Calculated properties

InCoF₆ in R3̄, No. 148, neutral V_Co center, 32-atom simulation cell / LDA / density of electronic states g(E) within roughly 0.4 eV on either side of the Fermi level: 0.744 states/eV per atom / spin polarization near the Fermi level: -43.87 % / net μ_spin per cell: 14.84 μ_B / largest local spin magnetic moment μ_spin: 3.238 μ_B
Ag₃Cu₂(110) slab in P4mm, No. 99, 8.1-Å-thick slab / r²SCAN / average nearest-neighbor distance ⟨d_NN⟩: 2.628 Å / film thickness (nucleus to nucleus): 6.222 Å / shortest nearest-neighbor distance: 2.400 Å
La₆InSn₂(101̄0) slab in P6̄2m, No. 189, 15.0-Å-thick slab / r²SCAN / calculated bandgap: 0.00 eV
RhSbO₄(010) slab in P2₁/c, No. 14, 4.6-Å-thick slab / HSE / surface energy per unit area: 1.34 J m-2
AuGaS₂ in R3̄m, No. 166 / SevenNet-0 (machine-learned potential) / C44: 8.83 GPa / Poisson's ratio from the Hill-averaged bulk and shear moduli: 0.353
Ru₂Ir₃Zn(101) slab in P4/mmm, No. 123, 13.1-Å-thick slab / vdW-DF / density of electronic states g(E) within roughly 0.2 eV on either side of the Fermi level: 0.948 states/eV per atom
LiVSe₂ in R3m, No. 160 / GGA-PBEsol / softest optical mode frequency at q = 0 (negative if unstable): 152.7 cm^-1
LaPtSn in P31m, No. 157, neutral V_Sn center, 27-atom simulation cell / HISS / density of electronic states g(E) within roughly 0.4 eV on either side of the Fermi level: 0.344 states/eV per atom
MgPb₂SSe₂(112̄0) slab in P3m1, No. 156, 6.1-Å-thick slab / r²SCAN / surface energy per unit area: 0.51 J m-2
Ir₃InAl₂(110) slab in P4/mmm, No. 123, 4.2-Å-thick slab / r2SCAN+rVV10 / calculated bandgap: 0.00 eV
Pb₂Sn₃HgS₆ in P1, No. 1, neutral Hg_Pb center (site 2 of 2), 36-atom supercell, referenced to the pure elements / SCAN+rVV10 (remark: doubtful: it includes the strain energy of another functional's geometry) / formation energy: 0.79 eV
TiPdIn(101̄0) slab in P6₃/mmc, No. 194, 8.0-Å-thick slab / PET-OMAD-S (machine-learned potential) / surface energy per unit area: 1.69 J m-2